Calculated properties

When a (100) film of SnP (about 12 Å thick, with In for the outermost Sn) is calculated with DFT (PBEsol) (remark: doubtful), the mean density of states in a window of roughly ±0.2 eV centred on EF is 0.352 states/eV per atom.
When an In dopant on a Sn site in TiSn2Se6 (P-3m1, trigonal) (1 in 8) is calculated with PBE+D3(BJ), the unit-cell parameter a is 3.737 angstrom, the c lattice constant is 17.82 angstrom, the avg. dopant–NN distance (6 neighbors) is 2.726 angstrom and the relative variation of the volume per atom is -0.705 %.